Computed values

According to PBE+D3(BJ), a two-dimensional structure of Bi3SbTe6 (Pm) (1L nanosheet) has a cleaving energy of 0.5 J m-2. According to PBEsol, a neutral V(W) center in WGeSi (I4mm) (pure-element reservoirs, 27-atom supercell) has a defect formation energy of 2.4 eV. At the PBEsol level, the (101) surface of YTi2S4I (P4/mmm) (8.3 Å film) shows a mean NN distance of 2.412 angstrom, an extent of the slab's atomic coordinates along the surface normal of 6.325 angstrom and a shortest interatomic distance of 2.272 angstrom. According to WC, the (110) surface of SrCd (Pm-3m) (16.9 Å film) has a vacuum work function of 2.9 eV. According to PBE+D3(BJ), a two-dimensional structure of TiSSe (R3m) (1L nanosheet) has an ionisation energy of 6.2 eV. According to SevenNet-0 (machine-learned potential), a neutral Ga(As) center (site 3 of 3) in In3GaPAs3 (Pm) (pure-element reservoirs, 32-atom supercell) has a defect formation energy of 1.1 eV. At the PBEsol level, Al3BP4 (P-43m) shows a density ρ of 2.489 g/cm^3, a mean NN distance of 2.161 angstrom, a cell parameter a of 5.240 angstrom, a mean nearest-neighbour (NN) distance of boron for a coordination number of 4 of 2.046 angstrom and a mean nearest-neighbour (NN) distance of aluminum for a coordination number of 4 of 2.353 angstrom. According to HSE06@PBE, Cd2SSe (Pmc21) has a calculated E_gap of 1.7 eV.